{"formula": "KSrP", "sg": "Pnma", "xc": "r2SCAN+rVV10", "Sr quadrupolar coupling constant CQ (absolute value) [MHz]": 26.4, "position of the highest-frequency peak in the strontium NQR spectrum [MHz]": 4.32, "electric field gradient (EFG) Vzz at phosphorus nuclei [×10²¹ V/m²]": 0.82, "η of the EFG at P": 0.33}
{"formula": "CuGaSeS", "sg": "I2_12_12_1", "xc": "r²SCAN", "S quadrupolar coupling constant CQ (absolute value) [MHz]": 13.0, "position of the highest-frequency peak in the sulfur NQR spectrum [MHz]": 7.04}
{"formula": "Na2MoF6", "sg": "P4_2/mnm", "xc": "r2SCAN+U", "Mo quadrupolar coupling constant CQ (absolute value) [MHz]": 8.46, "position of the highest-frequency peak in the molybdenum NQR spectrum [MHz]": 2.54}
{"formula": "C12H13NO3S", "sg": "P2_1", "xc": "r2SCAN+rVV10", "S quadrupolar coupling constant CQ (absolute value) [MHz]": 30.3, "position of the highest-frequency peak in the sulfur NQR spectrum [MHz]": 17.3}
{"formula": "α-BaCaAlF7", "xc": "r²SCAN", "Al quadrupolar coupling constant CQ (absolute value) [MHz]": 1.05, "position of the highest-frequency peak in the aluminum NQR spectrum [MHz]": 0.293}
{"formula": "CaPdCuSi2", "sg": "I-4m2", "xc": "r²SCAN", "Pd quadrupolar coupling constant CQ (absolute value) [MHz]": 20.2, "position of the highest-frequency peak in the palladium NQR spectrum [MHz]": 6.05, "electric field gradient (EFG) Vzz at copper nuclei [×10²¹ V/m²]": 0.63, "η of the EFG at Cu": 0.00, "Cu quadrupolar coupling constant CQ (absolute value) [MHz]": 3.36, "position of the highest-frequency peak in the copper NQR spectrum [MHz]": 1.68}
{"formula": "HfTiSi2", "sg": "P2_1/m", "xc": "r²SCAN", "Ti quadrupolar coupling constant CQ (absolute value) [MHz]": 2.94, "position of the highest-frequency peak in the titanium NQR spectrum [MHz]": 0.600}
{"formula": "ScCrPt6", "sg": "P4/mmm", "xc": "r²SCAN", "Cr quadrupolar coupling constant CQ (absolute value) [MHz]": 5.60, "position of the highest-frequency peak in the chromium NQR spectrum [MHz]": 2.80}
{"formula": "LaCoPdAs2", "sg": "P4/nmm", "xc": "r²SCAN", "Co quadrupolar coupling constant CQ (absolute value) [MHz]": 44.6, "position of the highest-frequency peak in the cobalt NQR spectrum [MHz]": 9.56}
{"formula": "Nb4GaGe", "sg": "P4/mcc", "xc": "r²SCAN", "Ga quadrupolar coupling constant CQ (absolute value) [MHz]": 29.5, "position of the highest-frequency peak in the gallium NQR spectrum [MHz]": 14.7, "electric field gradient (EFG) Vzz at germanium nuclei [×10²¹ V/m²]": 12.8, "η of the EFG at Ge": 0.00, "Ge quadrupolar coupling constant CQ (absolute value) [MHz]": 60.8, "position of the highest-frequency peak in the germanium NQR spectrum [MHz]": 10.1}
{"formula": "Cu2NiSe2", "sg": "Ibam", "xc": "r²SCAN", "Ni quadrupolar coupling constant CQ (absolute value) [MHz]": 1.43, "position of the highest-frequency peak in the nickel NQR spectrum [MHz]": 0.724, "electric field gradient (EFG) Vzz at selenium nuclei [×10²¹ V/m²]": -7.00, "η of the EFG at Se": 0.42}
{"formula": "CuSb2Xe2F16", "sg": "P2_1/c", "xc": "r2SCAN+U+rVV10", "Sb quadrupolar coupling constant CQ (absolute value) [MHz]": 72.7, "position of the highest-frequency peak in the antimony NQR spectrum [MHz]": 20.3, "electric field gradient (EFG) Vzz at xenon nuclei [×10²¹ V/m²]": 259, "η of the EFG at Xe": 0.02, "Xe quadrupolar coupling constant CQ (absolute value) [MHz]": 714, "position of the highest-frequency peak in the xenon NQR spectrum [MHz]": 357}
{"formula": "MgNiGe2O6", "sg": "C2/c", "xc": "r2SCAN+U", "Ni quadrupolar coupling constant CQ (absolute value) [MHz]": 1.22, "position of the highest-frequency peak in the nickel NQR spectrum [MHz]": 0.654, "electric field gradient (EFG) Vzz at germanium nuclei [×10²¹ V/m²]": -10.9, "η of the EFG at Ge": 0.44, "Ge quadrupolar coupling constant CQ (absolute value) [MHz]": 51.5, "position of the highest-frequency peak in the germanium NQR spectrum [MHz]": 8.44}
{"formula": "ZnInON", "sg": "Pmc2_1", "xc": "r²SCAN", "In quadrupolar coupling constant CQ (absolute value) [MHz]": 204, "position of the highest-frequency peak in the indium NQR spectrum [MHz]": 32.7, "electric field gradient (EFG) Vzz at oxygen nuclei [×10²¹ V/m²]": 2.08, "η of the EFG at O": 0.93, "O quadrupolar coupling constant CQ (absolute value) [MHz]": 1.29, "position of the highest-frequency peak in the oxygen NQR spectrum [MHz]": 0.344}
{"formula": "SrCuP2", "sg": "Fmm2", "xc": "r²SCAN", "Cu quadrupolar coupling constant CQ (absolute value) [MHz]": 8.94, "position of the highest-frequency peak in the copper NQR spectrum [MHz]": 4.56}
{"formula": "CaMnGe3", "sg": "P6_3/mmc", "xc": "r²SCAN", "Mn quadrupolar coupling constant CQ (absolute value) [MHz]": 16.9, "position of the highest-frequency peak in the manganese NQR spectrum [MHz]": 5.08, "electric field gradient (EFG) Vzz at germanium nuclei [×10²¹ V/m²]": 1.77, "η of the EFG at Ge": 0.05, "Ge quadrupolar coupling constant CQ (absolute value) [MHz]": 8.38, "position of the highest-frequency peak in the germanium NQR spectrum [MHz]": 1.40}
{"formula": "Hf2RuAu6", "sg": "C2/m", "xc": "r²SCAN", "Ru quadrupolar coupling constant CQ (absolute value) [MHz]": 107, "position of the highest-frequency peak in the ruthenium NQR spectrum [MHz]": 29.9}
{"formula": "La6MoO12", "sg": "R-3", "xc": "r²SCAN", "Mo quadrupolar coupling constant CQ (absolute value) [MHz]": 3.09, "position of the highest-frequency peak in the molybdenum NQR spectrum [MHz]": 0.927}
{"formula": "ScZrSn2", "sg": "P2/c", "xc": "r²SCAN", "Zr quadrupolar coupling constant CQ (absolute value) [MHz]": 5.28, "position of the highest-frequency peak in the zirconium NQR spectrum [MHz]": 1.50}
{"formula": "CaEu2I6", "sg": "P-31m", "xc": "r2SCAN+rVV10", "Eu quadrupolar coupling constant CQ (absolute value) [MHz]": 4.61, "position of the highest-frequency peak in the europium NQR spectrum [MHz]": 1.38, "electric field gradient (EFG) Vzz at iodine nuclei [×10²¹ V/m²]": 15.2, "η of the EFG at I": 0.98, "I quadrupolar coupling constant CQ (absolute value) [MHz]": 253, "position of the highest-frequency peak in the iodine NQR spectrum [MHz]": 67.3}
{"formula": "CaAu10Al2", "sg": "Fmmm", "xc": "r²SCAN", "Al quadrupolar coupling constant CQ (absolute value) [MHz]": 2.55, "position of the highest-frequency peak in the aluminum NQR spectrum [MHz]": 0.741}
{"formula": "Sc6RuCu", "sg": "I4/mmm", "xc": "r²SCAN", "Cu quadrupolar coupling constant CQ (absolute value) [MHz]": 2.42, "position of the highest-frequency peak in the copper NQR spectrum [MHz]": 1.21}
{"formula": "RbLiFe2Cl8", "sg": "C2/m", "xc": "r2SCAN+U+rVV10", "Li quadrupolar coupling constant CQ (absolute value) [MHz]": 0.036, "position of the highest-frequency peak in the lithium NQR spectrum [MHz]": 0.020, "electric field gradient (EFG) Vzz at iron nuclei [×10²¹ V/m²]": -1.67, "η of the EFG at Fe": 0.05}
{"formula": "NiAuZn2", "sg": "I4/mmm", "xc": "r²SCAN", "Zn quadrupolar coupling constant CQ (absolute value) [MHz]": 6.89, "position of the highest-frequency peak in the zinc NQR spectrum [MHz]": 2.07}
{"formula": "ullmannite-type IrSbS", "xc": "r²SCAN", "S quadrupolar coupling constant CQ (absolute value) [MHz]": 3.22, "position of the highest-frequency peak in the sulfur NQR spectrum [MHz]": 1.61}
{"formula": "LaIrSb", "sg": "I4_1md", "xc": "r2SCAN+rVV10", "Sb quadrupolar coupling constant CQ (absolute value) [MHz]": 29.4, "position of the highest-frequency peak in the antimony NQR spectrum [MHz]": 7.88}
{"formula": "CaZrGeO5", "sg": "P-1", "xc": "r²SCAN", "Ge quadrupolar coupling constant CQ (absolute value) [MHz]": 21.6, "position of the highest-frequency peak in the germanium NQR spectrum [MHz]": 3.36}
{"formula": "C4H2KN3O", "sg": "P2_1/c", "xc": "r2SCAN+rVV10", "O quadrupolar coupling constant CQ (absolute value) [MHz]": 7.93, "position of the highest-frequency peak in the oxygen NQR spectrum [MHz]": 2.16}
{"formula": "Mg4In10Ga", "sg": "I4/m", "xc": "r²SCAN", "Ga quadrupolar coupling constant CQ (absolute value) [MHz]": 0.722, "position of the highest-frequency peak in the gallium NQR spectrum [MHz]": 0.361}
{"formula": "Pt2ScO6", "sg": "P-31m", "xc": "r²SCAN", "O quadrupolar coupling constant CQ (absolute value) [MHz]": 7.52, "position of the highest-frequency peak in the oxygen NQR spectrum [MHz]": 2.20}
{"formula": "Hf2ZrMo", "sg": "P4/mmm", "xc": "r²SCAN", "Zr quadrupolar coupling constant CQ (absolute value) [MHz]": 9.06, "position of the highest-frequency peak in the zirconium NQR spectrum [MHz]": 2.72, "electric field gradient (EFG) Vzz at molybdenum nuclei [×10²¹ V/m²]": 6.31, "η of the EFG at Mo": 0.00, "Mo quadrupolar coupling constant CQ (absolute value) [MHz]": 3.36, "position of the highest-frequency peak in the molybdenum NQR spectrum [MHz]": 1.01}
{"formula": "HfTiC", "sg": "P3m1", "xc": "r²SCAN", "Ti quadrupolar coupling constant CQ (absolute value) [MHz]": 3.63, "position of the highest-frequency peak in the titanium NQR spectrum [MHz]": 0.777, "electric field gradient (EFG) Vzz at carbon nuclei [×10²¹ V/m²]": 0.27, "η of the EFG at C": 0.00}